Relaxed structures from a DFT study of the etch step (*F)(*PH)GaF2 → the surface without it + GaF3(g) (GaF3 leaving; once the site has reacted with 3 HF) on bare GaP(110)

They can include metastable forms and reference structures, such as a clean host or a free molecule. Learned potentials proposed many of the starting structures, and made any amorphous part.

A slab (F2Ga30H2P30), relaxed in r2SCAN+rVV10 with the first 24 atoms held:
64
Lattice="11.5331 0 0 0 10.8735 0 0 0 22.5" pbc="T T F"
P 1.923 1.507 6
P 5.767 1.509 6
P 9.61 1.507 6
P 1.922 6.945 6.001
P 5.767 6.945 6
P 9.611 6.945 6.001
Ga 0 0.376 6.609
Ga 3.845 0.375 6.609
Ga 7.688 0.375 6.609
Ga 0 5.812 6.609
Ga 3.845 5.813 6.609
Ga 7.689 5.813 6.609
Ga 1.923 2.694 8.055
Ga 5.767 2.695 8.055
Ga 9.611 2.694 8.055
P 0 4.058 8.123
P 3.844 4.06 8.124
P 7.689 4.06 8.124
Ga 1.922 8.131 8.055
Ga 5.767 8.131 8.055
Ga 9.611 8.131 8.055
P 0 9.496 8.125
P 3.844 9.496 8.125
P 7.689 9.496 8.125
Ga 7.708 0.01 10.048
P 1.907 1.381 10.044
P 5.761 1.365 10.029
P 9.625 1.379 10.044
Ga 3.821 5.445 10.039
Ga 7.71 5.452 10.033
P 5.767 6.803 10.031
Ga 3.814 0.003 10.056
Ga 0.006 5.414 10.062
P 1.909 6.819 10.052
P 9.628 6.818 10.053
Ga 0.004 10.853 10.069
Ga 5.755 2.741 11.944
P 3.796 4.03 11.944
P 7.715 4.04 11.935
Ga 5.73 8.224 11.915
P 0.021 4.038 11.992
Ga 1.896 8.162 12.026
Ga 9.668 8.152 12.029
P 3.811 9.539 11.973
P 7.715 9.495 11.978
P 0.006 9.561 12.012
Ga 1.905 2.575 12.107
Ga 9.646 2.648 12.059
Ga 7.875 0.345 13.522
Ga 3.622 5.734 13.472
Ga 7.876 5.74 13.465
Ga 0.002 5.798 13.507
P 5.755 1.282 13.802
P 5.748 6.715 13.794
Ga 3.674 0.028 13.914
Ga 0.023 0.142 13.929
P 9.66 1.563 14.142
P 1.875 7.004 14.144
P 9.641 6.987 14.137
P 1.922 1.508 14.167
H 5.887 2.168 14.896
H 5.718 7.608 14.89
F 4.062 9.71 15.186
F 11.439 9.772 15.204

A slab (F2Ga30H2P30), relaxed in r2SCAN+rVV10 with the first 24 atoms held:
64
Lattice="11.5331 0 0 0 10.8735 0 0 0 22.5" pbc="T T F"
P 1.923 1.507 6
P 5.767 1.509 6
P 9.61 1.507 6
P 1.922 6.945 6.001
P 5.767 6.945 6
P 9.611 6.945 6.001
Ga 0 0.376 6.609
Ga 3.845 0.375 6.609
Ga 7.688 0.375 6.609
Ga 0 5.812 6.609
Ga 3.845 5.813 6.609
Ga 7.689 5.813 6.609
Ga 1.923 2.694 8.055
Ga 5.767 2.695 8.055
Ga 9.611 2.694 8.055
P 0 4.058 8.123
P 3.844 4.06 8.124
P 7.689 4.06 8.124
Ga 1.922 8.131 8.055
Ga 5.767 8.131 8.055
Ga 9.611 8.131 8.055
P 0 9.496 8.125
P 3.844 9.496 8.125
P 7.689 9.496 8.125
Ga 0.004 0.004 10.043
Ga 7.684 0.004 10.042
P 1.944 1.349 10.015
P 5.746 1.349 10.016
P 9.612 1.373 10.045
Ga 0.014 5.447 10.042
Ga 7.676 5.448 10.043
Ga 3.846 5.465 10.038
P 9.612 6.804 10.029
P 1.926 6.843 10.067
P 5.764 6.845 10.068
Ga 3.846 10.785 10.123
Ga 1.942 2.727 11.913
Ga 5.748 2.726 11.914
P 0.016 9.453 11.938
P 7.675 9.453 11.938
Ga 9.613 2.695 12.014
P 0.002 4.056 11.97
P 3.845 4.091 11.984
P 7.688 4.054 11.969
Ga 9.611 8.104 12.008
Ga 2.051 8.199 12.06
Ga 5.64 8.2 12.06
P 3.845 9.689 12.161
Ga 7.83 0.262 13.471
Ga 11.395 0.262 13.471
Ga 0.024 5.836 13.467
Ga 7.666 5.836 13.465
Ga 3.846 5.854 13.525
P 1.853 1.385 13.884
P 5.837 1.383 13.884
P 9.612 1.521 14.128
P 9.611 6.94 14.066
P 1.918 6.968 14.107
P 5.774 6.972 14.108
Ga 3.844 0.489 14.825
H 1.443 2.339 14.848
H 6.245 2.338 14.846
F 3.842 9.68 15.323
F 3.844 1.537 16.269

A slab (F2Ga30H2P30), relaxed in r2SCAN+rVV10 with the first 24 atoms held:
64
Lattice="11.5331 0 0 0 10.8735 0 0 0 22.5" pbc="T T F"
P 1.923 1.507 6
P 5.767 1.509 6
P 9.61 1.507 6
P 1.922 6.945 6.001
P 5.767 6.945 6
P 9.611 6.945 6.001
Ga 0 0.376 6.609
Ga 3.845 0.375 6.609
Ga 7.688 0.375 6.609
Ga 0 5.812 6.609
Ga 3.845 5.813 6.609
Ga 7.689 5.813 6.609
Ga 1.923 2.694 8.055
Ga 5.767 2.695 8.055
Ga 9.611 2.694 8.055
P 0 4.058 8.123
P 3.844 4.06 8.124
P 7.689 4.06 8.124
Ga 1.922 8.131 8.055
Ga 5.767 8.131 8.055
Ga 9.611 8.131 8.055
P 0 9.496 8.125
P 3.844 9.496 8.125
P 7.689 9.496 8.125
Ga 3.836 0.022 10.037
P 5.772 1.368 10.033
P 9.618 1.374 10.048
Ga 3.834 5.443 10.048
Ga 7.705 5.442 10.044
Ga 11.516 5.436 10.039
P 1.905 6.813 10.042
P 5.774 6.802 10.036
P 9.616 6.837 10.049
Ga 7.702 10.87 10.046
P 1.923 1.388 10.062
Ga 0.01 10.867 10.066
P 3.849 9.408 11.845
Ga 5.753 2.741 11.949
P 11.531 4.053 11.94
Ga 9.614 2.688 12.034
P 3.833 4.077 11.977
P 7.696 4.06 11.964
Ga 5.777 8.079 12.037
P 0.025 9.531 12.022
P 7.69 9.472 11.958
Ga 1.931 2.688 12.064
Ga 1.905 8.094 12.053
Ga 9.642 8.137 12.057
H 3.834 10.141 13.045
Ga 7.786 0.305 13.494
Ga 0.009 5.779 13.485
Ga 3.841 5.827 13.516
Ga 7.692 5.818 13.484
Ga 0.022 0.409 13.58
P 5.77 1.404 13.911
P 9.597 1.528 14.12
P 1.908 6.939 14.116
P 9.623 6.931 14.093
P 5.777 6.951 14.112
P 1.696 1.833 14.223
H 6.238 2.38 14.824
Ga 3.631 0.811 14.99
F 3.632 9.909 15.09
F 4.076 1.523 16.545

A slab (F2Ga30H2P30), relaxed in r2SCAN+rVV10 with the first 24 atoms held:
64
Lattice="11.5331 0 0 0 10.8735 0 0 0 22.5" pbc="T T F"
P 1.923 1.507 6
P 5.767 1.509 6
P 9.61 1.507 6
P 1.922 6.945 6.001
P 5.767 6.945 6
P 9.611 6.945 6.001
Ga 0 0.376 6.609
Ga 3.845 0.375 6.609
Ga 7.688 0.375 6.609
Ga 0 5.812 6.609
Ga 3.845 5.813 6.609
Ga 7.689 5.813 6.609
Ga 1.923 2.694 8.055
Ga 5.767 2.695 8.055
Ga 9.611 2.694 8.055
P 0 4.058 8.123
P 3.844 4.06 8.124
P 7.689 4.06 8.124
Ga 1.922 8.131 8.055
Ga 5.767 8.131 8.055
Ga 9.611 8.131 8.055
P 0 9.496 8.125
P 3.844 9.496 8.125
P 7.689 9.496 8.125
Ga 0.003 0.003 10.043
Ga 7.686 0.003 10.043
P 1.942 1.35 10.017
P 5.746 1.35 10.016
P 9.611 1.373 10.045
Ga 0.015 5.446 10.042
Ga 7.674 5.447 10.044
Ga 3.844 5.466 10.038
P 9.611 6.801 10.03
P 1.925 6.844 10.067
P 5.764 6.844 10.067
Ga 3.844 10.788 10.119
Ga 1.942 2.726 11.916
Ga 5.747 2.726 11.916
P 0.012 9.455 11.938
P 7.676 9.454 11.938
Ga 9.611 2.696 12.015
P 0.002 4.054 11.97
P 3.845 4.091 11.985
P 7.687 4.054 11.97
Ga 9.611 8.104 12.007
Ga 2.045 8.2 12.061
Ga 5.643 8.2 12.06
P 3.844 9.687 12.154
Ga 7.829 0.264 13.471
Ga 11.394 0.264 13.471
Ga 0.023 5.835 13.465
Ga 7.665 5.835 13.466
Ga 3.845 5.856 13.523
P 1.857 1.374 13.88
P 5.832 1.374 13.88
P 9.611 1.522 14.13
P 9.611 6.937 14.064
P 1.915 6.969 14.106
P 5.773 6.97 14.107
Ga 3.845 0.421 14.785
H 1.463 2.322 14.855
H 6.225 2.322 14.855
F 3.844 9.604 15.265
F 3.845 1.421 16.265

A slab (F3Ga30H3P30), relaxed in r2SCAN+rVV10 with the first 24 atoms held:
66
Lattice="11.5331 0 0 0 10.8735 0 0 0 22.5" pbc="T T F"
P 1.923 1.507 6
P 5.767 1.509 6
P 9.61 1.507 6
P 1.922 6.945 6.001
P 5.767 6.945 6
P 9.611 6.945 6.001
Ga 0 0.376 6.609
Ga 3.845 0.375 6.609
Ga 7.688 0.375 6.609
Ga 0 5.812 6.609
Ga 3.845 5.813 6.609
Ga 7.689 5.813 6.609
Ga 1.923 2.694 8.055
Ga 5.767 2.695 8.055
Ga 9.611 2.694 8.055
P 0 4.058 8.123
P 3.844 4.06 8.124
P 7.689 4.06 8.124
Ga 1.922 8.131 8.055
Ga 5.767 8.131 8.055
Ga 9.611 8.131 8.055
P 0 9.496 8.125
P 3.844 9.496 8.125
P 7.689 9.496 8.125
P 1.943 1.341 10.012
P 5.756 1.352 10.025
P 9.598 1.374 10.049
Ga 11.519 5.447 10.034
Ga 3.874 5.479 10.014
P 1.918 6.81 10.037
P 9.598 6.816 10.048
Ga 11.516 0.004 10.058
Ga 7.676 5.435 10.053
P 5.778 6.853 10.067
Ga 3.86 10.788 10.125
Ga 7.682 10.861 10.056
Ga 1.995 2.756 11.869
P 11.526 4.014 11.941
P 3.917 4.071 11.923
Ga 2.018 8.281 11.896
Ga 5.793 2.619 12.015
P 7.694 4.04 11.97
Ga 5.639 8.234 12.038
Ga 9.599 8.15 12.015
P 7.657 9.498 11.993
P 11.523 9.503 11.967
Ga 9.595 2.631 12.069
P 3.823 9.697 12.171
Ga 7.666 0.372 13.526
Ga 11.362 5.728 13.456
Ga 4.028 5.757 13.484
Ga 7.664 5.806 13.466
Ga 11.384 0.181 13.701
P 1.918 6.727 13.774
P 1.789 1.52 13.866
P 5.653 1.36 14.009
P 5.802 6.997 14.13
P 9.573 6.963 14.105
P 9.555 1.496 14.158
H 6.31 2.393 14.748
H 1.288 2.474 14.787
H 1.922 7.572 14.902
F 3.363 9.28 15.249
F 0.635 10.056 15.209
Ga 2.455 10.771 15.386
F 2.563 0.597 16.98

A slab (F3Ga30H3P30), relaxed in r2SCAN+rVV10 with the first 24 atoms held:
66
Lattice="11.5331 0 0 0 10.8735 0 0 0 25" pbc="T T F"
P 1.923 1.507 6
P 5.767 1.509 6
P 9.61 1.507 6
P 1.922 6.945 6.001
P 5.767 6.945 6
P 9.611 6.945 6.001
Ga 0 0.376 6.609
Ga 3.845 0.375 6.609
Ga 7.688 0.375 6.609
Ga 0 5.812 6.609
Ga 3.845 5.813 6.609
Ga 7.689 5.813 6.609
Ga 1.923 2.694 8.055
Ga 5.767 2.695 8.055
Ga 9.611 2.694 8.055
P 0 4.058 8.123
P 3.844 4.06 8.124
P 7.689 4.06 8.124
Ga 1.922 8.131 8.055
Ga 5.767 8.131 8.055
Ga 9.611 8.131 8.055
P 0 9.496 8.125
P 3.844 9.496 8.125
P 7.689 9.496 8.125
P 1.944 1.342 10.011
P 5.756 1.353 10.025
P 9.599 1.374 10.048
Ga 11.517 5.446 10.034
Ga 3.875 5.477 10.015
P 1.92 6.808 10.037
P 9.598 6.817 10.047
Ga 11.517 0.005 10.057
Ga 7.677 5.435 10.053
P 5.778 6.853 10.068
Ga 3.861 10.789 10.125
Ga 7.679 10.861 10.055
Ga 1.997 2.755 11.869
P 11.527 4.014 11.941
P 3.919 4.071 11.925
Ga 2.019 8.279 11.895
Ga 5.793 2.617 12.015
P 7.695 4.038 11.97
Ga 9.597 8.15 12.014
Ga 5.637 8.234 12.04
P 7.657 9.498 11.993
P 11.524 9.501 11.965
Ga 9.598 2.63 12.069
P 3.822 9.697 12.172
Ga 7.669 0.371 13.527
Ga 11.362 5.73 13.455
Ga 4.029 5.757 13.485
Ga 7.664 5.805 13.465
Ga 11.387 0.181 13.699
P 1.919 6.726 13.774
P 1.791 1.52 13.867
P 5.655 1.359 14.011
P 5.803 6.999 14.131
P 9.572 6.964 14.104
P 9.557 1.495 14.157
H 6.312 2.395 14.746
H 1.289 2.474 14.788
H 1.924 7.575 14.9
F 0.638 10.054 15.21
F 3.366 9.282 15.252
Ga 2.454 10.771 15.387
F 2.557 0.6 16.981

A slab (Ga29H3P30), relaxed in r2SCAN+rVV10 with the first 24 atoms held:
62
Lattice="11.5331 0 0 0 10.8735 0 0 0 25" pbc="T T F"
P 1.923 1.507 6
P 5.767 1.509 6
P 9.61 1.507 6
P 1.922 6.945 6.001
P 5.767 6.945 6
P 9.611 6.945 6.001
Ga 0 0.376 6.609
Ga 3.845 0.375 6.609
Ga 7.688 0.375 6.609
Ga 0 5.812 6.609
Ga 3.845 5.813 6.609
Ga 7.689 5.813 6.609
Ga 1.923 2.694 8.055
Ga 5.767 2.695 8.055
Ga 9.611 2.694 8.055
P 0 4.058 8.123
P 3.844 4.06 8.124
P 7.689 4.06 8.124
Ga 1.922 8.131 8.055
Ga 5.767 8.131 8.055
Ga 9.611 8.131 8.055
P 0 9.496 8.125
P 3.844 9.496 8.125
P 7.689 9.496 8.125
Ga 0 0.013 10.043
P 1.942 1.359 10.034
P 5.755 1.351 10.025
P 9.603 1.377 10.044
Ga 3.861 5.448 10.034
Ga 7.679 5.448 10.042
Ga 11.525 5.452 10.029
P 1.925 6.811 10.032
P 9.606 6.824 10.047
Ga 7.683 10.867 10.048
P 5.768 6.837 10.06
Ga 3.85 10.794 10.135
P 0.008 4.03 11.924
P 3.858 4.011 11.932
Ga 2.041 8.292 11.876
Ga 1.932 2.624 12.031
Ga 5.78 2.621 12.012
Ga 9.595 2.693 12.026
P 7.673 4.059 11.955
Ga 5.648 8.226 12.013
Ga 9.607 8.166 12.009
P 0.009 9.51 11.974
P 7.667 9.5 11.983
P 3.847 9.692 12.191
Ga 11.356 5.729 13.441
Ga 7.72 0.398 13.481
Ga 11.499 0.411 13.473
Ga 4.039 5.711 13.452
Ga 7.671 5.811 13.462
P 1.932 6.72 13.749
P 1.96 1.384 14.034
P 5.726 1.383 14.019
P 9.609 1.531 14.104
P 5.791 6.98 14.112
P 9.577 6.974 14.103
H 1.259 2.432 14.713
H 6.422 2.432 14.702
H 1.941 7.566 14.88
